DFT (r2SCAN) gives tetragonal Mg4Pd5In (P4/mmm, no. 123) a Drude plasma frequency of 6.94 eV, a √⟨v_F²⟩ of 9.11 ×10⁵ m/s, a ρ·λ of 9.69 ×10⁻¹⁶ Ω m², a smallest intraband plasma frequency of 6.77 eV, an ωp,max of 7.03 eV and a best-axis ρλ of 9.11 ×10⁻¹⁶ Ω m². DFT (r2SCAN) gives tetragonal Ca6AuIn2 (P42/mnm, no. 136) a Drude plasma frequency of 1.72 eV, a √⟨v_F²⟩ of 3.38 ×10⁵ m/s, a ρ·λ of 59.4 ×10⁻¹⁶ Ω m², a smallest intraband plasma frequency of 1.26 eV, an ωp,max of 1.91 eV and a best-axis ρλ of 50.9 ×10⁻¹⁶ Ω m². DFT (r2SCAN) gives orthorhombic FeIr3 (Pmmm, no. 47) a Drude plasma frequency of 5.22 eV, a √⟨v_F²⟩ of 4.02 ×10⁵ m/s, a ρ·λ of 8.54 ×10⁻¹⁶ Ω m², a smallest intraband plasma frequency of 3.49 eV, an ωp,max of 7.10 eV and a best-axis ρλ of 5.37 ×10⁻¹⁶ Ω m². DFT (r2SCAN) predicts that tetragonal V2ZnAl (P4/mmm, no. 123) has a Drude plasma frequency of 3.34 eV, a √⟨v_F²⟩ of 4.31 ×10⁵ m/s, a ρ·λ of 20.1 ×10⁻¹⁶ Ω m², a smallest intraband plasma frequency of 2.80 eV, an ωp,max of 3.58 eV and a best-axis ρλ of 18.9 ×10⁻¹⁶ Ω m². DFT (r2SCAN) predicts that tetragonal Sc2MgAu (P4/mmm, no. 123) has a Drude plasma frequency of 4.24 eV, a √⟨v_F²⟩ of 4.33 ×10⁵ m/s, a ρ·λ of 13.0 ×10⁻¹⁶ Ω m², a smallest intraband plasma frequency of 3.35 eV, an ωp,max of 4.62 eV and a best-axis ρλ of 10.8 ×10⁻¹⁶ Ω m². DFT (r2SCAN) predicts that hexagonal Hf2PN (P63/mmc, no. 194) has a Drude plasma frequency of 3.14 eV, a √⟨v_F²⟩ of 6.80 ×10⁵ m/s, a ρ·λ of 35.1 ×10⁻¹⁶ Ω m², a smallest intraband plasma frequency of 2.73 eV, an ωp,max of 3.33 eV and a best-axis ρλ of 30.8 ×10⁻¹⁶ Ω m². DFT (r2SCAN) predicts that orthorhombic Hf4Ru3Zn (Pmmm, no. 47) has a Drude plasma frequency of 3.34 eV, a √⟨v_F²⟩ of 5.77 ×10⁵ m/s, a ρ·λ of 25.9 ×10⁻¹⁶ Ω m², a smallest intraband plasma frequency of 2.78 eV, an ωp,max of 3.79 eV and a best-axis ρλ of 20.8 ×10⁻¹⁶ Ω m². r2SCAN+rVV10 predicts that PuTe2 (P4/nmm) has a Drude plasma frequency of 4.11 eV, a √⟨v_F²⟩ of 3.91 ×10⁵ m/s, a ρ·λ of 22.8 ×10⁻¹⁶ Ω m², a smallest intraband plasma frequency of 0.50 eV, an ωp,max of 5.02 eV and a best-axis ρλ of 15.5 ×10⁻¹⁶ Ω m². DFT (r2SCAN) gives tetragonal Mg5Pd4Zn4 (I4/m, no. 87) a Drude plasma frequency of 5.80 eV, a √⟨v_F²⟩ of 8.59 ×10⁵ m/s, a ρ·λ of 13.4 ×10⁻¹⁶ Ω m², a smallest intraband plasma frequency of 5.47 eV, an ωp,max of 6.41 eV and a best-axis ρλ of 11.3 ×10⁻¹⁶ Ω m². DFT (r2SCAN) predicts that SrRh6SiAs3 (P-6m2) has a Drude plasma frequency of 3.39 eV, a √⟨v_F²⟩ of 3.84 ×10⁵ m/s, a ρ·λ of 17.5 ×10⁻¹⁶ Ω m², a smallest intraband plasma frequency of 3.19 eV, an ωp,max of 3.48 eV and a best-axis ρλ of 16.6 ×10⁻¹⁶ Ω m². DFT (r2SCAN) gives Co4Rh3Ir2 (C2/m) a Drude plasma frequency of 4.64 eV, a √⟨v_F²⟩ of 3.73 ×10⁵ m/s, a ρ·λ of 9.58 ×10⁻¹⁶ Ω m², a smallest intraband plasma frequency of 2.82 eV, an ωp,max of 6.24 eV and a best-axis ρλ of 5.72 ×10⁻¹⁶ Ω m². DFT (r2SCAN) predicts that orthorhombic Ti4RuIr3 (Fmmm, no. 69) has a Drude plasma frequency of 5.40 eV, a √⟨v_F²⟩ of 4.35 ×10⁵ m/s, a ρ·λ of 7.90 ×10⁻¹⁶ Ω m², a smallest intraband plasma frequency of 4.39 eV, an ωp,max of 6.76 eV and a best-axis ρλ of 5.06 ×10⁻¹⁶ Ω m².